Task: estimate the revTPSS result for triclinic Hf3 O8 W1 (P1, No. 1) (remark: doubtful: it includes the strain energy of another functional's geometry).
Answer: enthalpy of mixing ΔH_mix from the P21/c end members HfO2 and WO2 79.27 meV per atom